With DFT (PBEsol), we obtain for the band of the wag of SiH2 bonded to two Si (one mode per cell) at the reacting site before the step Si2H5* → SiH* + SiH4(g) (at two bonded surface atoms (Si-Si2H5 and Si-H)) on otherwise H-covered Si(110) (1.3 nm² cell) a harm. freq. of 649 cm⁻¹.
Calculations on the (As_{Si}–O_{i}) defect complex in 4H-silicon carbide (space group No. 186) (4H polytype, charge +1, C1 symmetry, local vibrational mode: the only one, an asymmetric C-O-Si stretch) with DFT (r2SCAN) yield a harm. freq. of 1310 cm⁻¹, a harmonic frequency ω with the defect oxygen atom labeled as ¹⁸O instead of ¹⁶O of 1266 cm⁻¹ and a harmonic frequency with ¹³C replacing one ¹²C atom 1.38 Å from the defect's O of 1293 cm⁻¹.
Calculations on C on Si's site next to interstitial K in alpha-quartz SiO2 (space group P3221) (charge 0, C1 symmetry, local vibrational mode: the 2nd highest of 3, in a phonon gap) with HSE06 at r2SCAN's lattice (remark: its lab check passed, but had no case like this) yield a harm. freq. of 1075 cm⁻¹.
Calculations on the band of the C-H stretch of CH3 bonded to N (the 2nd highest in wavenumber of 3 such; one mode per cell) at the reacting site after the step N-H* + HfCp(NMe2)3 → N-Hf(C5H5)(NMe2)2* + HNMe2 on β-Si3N4(0001) (NH2: 6.0 nm⁻², NH: 6.0 nm⁻²) (cell area 1.5 nm²) with r2SCAN+rVV10 (remark: such values missed their lab check in r2SCAN+rVV10; the product may have lower forms) yield a harm. freq. of 3091 cm⁻¹, a Morse-corrected vibrational frequency of 2951 cm⁻¹ and a harmonic band position after H → D exchange of 2284 cm⁻¹.
With rev-vdW-DF2, we obtain for the band of the O-H stretch of hydrogen-bonded OH bonded to two Al (2 modes per cell) at the reacting site before the step O-H* + HfCl4 → O-HfCl3* + HCl on α-Al2O3(0001) (hydroxylated, bridging OH: 15.3 nm⁻²) (cell area 1.4 nm²) (remark: such values missed their lab check in r2SCAN+rVV10) a harmonic vibrational frequency (intensity-weighted average) of 3428 cm⁻¹.
With r2SCAN+rVV10, we obtain for a gain peak (mostly the symmetric Si-H stretch of SiH3 bonded to Si) in the infrared difference spectrum (after less before, reacting groups only, field normal to the surface, 20 cm-1 line width) of the step Si2H6(g) → SiH3* + SiH3* (at the two atoms of one dimer (bare Si and bare Si)) on Si0.25Ge0.75(001)-(2×1) with all other surface sites capped by H (cell area 2.5 nm²) (remark: the product may have lower forms) a harm. freq. of 2198 cm⁻¹.
With RPBE at r2SCAN's lattice, we obtain for the (C_{O}–W_{Hf}) defect complex in monoclinic hafnia (space group No. 14) (charge -1, at a 4-fold site of O, C1 symmetry, local vibrational mode: the only one, mainly a stretch of W-C) (remark: its lab check passed, but had no case like this) a harm. freq. of 959 cm⁻¹.
Calculations on the band of the bend of GeH bonded to three Ge (8 modes per cell) on Ge(100)-(2×1), with one SH and one H on each dimer, and every SH on the same side of the row (1.3 nm² cell) with rev-vdW-DF2 yield a harmonic vibrational frequency (intensity-weighted average) of 511 cm⁻¹.
With ωB97X-D3(BJ), we obtain for gaseous TeCl2⁺ (doublet, cation of: tellurium dichloride) an ω_1 (harmonic, 3 modes in ascending order) of 152 cm⁻¹, an ω_2 (harmonic, 3 modes in ascending order) of 451 cm⁻¹ and an ω_3 (harmonic, 3 modes in ascending order) of 462 cm⁻¹.
Calculations on gaseous CoF3⁺ (sextet, cation of: cobalt trifluoride) with ωB97X-D3(BJ) (remark: a ground state's spin is unsure) yield an ω_1 (harmonic, 6 modes in ascending order) of 66 cm⁻¹, an ω_2 (harmonic, 6 modes in ascending order) of 158 cm⁻¹, an ω_3 (harmonic, 6 modes in ascending order) of 164 cm⁻¹, an ω_4 (harmonic, 6 modes in ascending order) of 696 cm⁻¹, an ω_5 (harmonic, 6 modes in ascending order) of 767 cm⁻¹ and an ω_6 (harmonic, 6 modes in ascending order) of 768 cm⁻¹.
Calculations on the band of the symmetric N-H stretch of NH2 bonded to two Ru (one mode per cell) at the reacting site after the step NH3 → NH2* + H* (NH3 dissociates at a bond to H) on bare Ru(0001) (1.0 nm² cell) with DFT (PBEsol) (remark: such values missed their lab check in r2SCAN+rVV10; the product may have lower forms) yield a harm. freq. of 3317 cm⁻¹.
With ωB97X-D3(BJ), we obtain for gaseous NF2Cl⁺ (doublet, cation of: chlorodifluoroamine) an ω_1 (harmonic, 6 modes in ascending order) of 394 cm⁻¹, an ω_2 (harmonic, 6 modes in ascending order) of 445 cm⁻¹, an ω_3 (harmonic, 6 modes in ascending order) of 514 cm⁻¹, an ω_4 (harmonic, 6 modes in ascending order) of 757 cm⁻¹, an ω_5 (harmonic, 6 modes in ascending order) of 1196 cm⁻¹ and an ω_6 (harmonic, 6 modes in ascending order) of 1234 cm⁻¹.
Calculations on N on O's site next to a vacancy of Ga in beta-Ga2O3 (space group C2/m) (charge +4, at a 4-fold site of Ga and a 4-fold site of O, C1 but nearly Cs symmetry, local vibrational mode: the 3rd highest of 3, mostly of atoms other than the defect's N) with RPBE at r2SCAN's lattice (remark: its lab check passed, but had no case like this) yield a harm. freq. of 1044 cm⁻¹.
With RPBE at r2SCAN's lattice, we obtain for the (In_{Ga}–H_{i}) defect complex in wurtzite gallium nitride (space group No. 186) (charge -1, Cs symmetry, local vibrational mode: the 3rd highest of 3) a harmonic frequency calculated in the 72-atom host supercell with one k-point of 1168 cm⁻¹.
Calculations on Al on Zr's site next to C on O's site in monoclinic ZrO2 (space group P21/c) (charge +3, at a 3-fold site of O, C1 symmetry, local vibrational mode: the highest of 3, mainly a stretch of O-C) with HSE06 at r2SCAN's lattice (remark: its lab check passed, but had no case like this) yield a harm. freq. of 1525 cm⁻¹.
Calculations on a gain peak (mostly the symmetric C-H stretch of CH3 bonded to N) in the infrared difference spectrum (after less before, reacting groups only, field normal to the surface, 20 cm-1 line width) of the step SiMe3(NMe2) → SiMe3* + NMe2* on bare AlN(10-10) (cell area 0.9 nm²) with r2SCAN+rVV10 (remark: the product may have lower forms) yield a harm. freq. of 2916 cm⁻¹.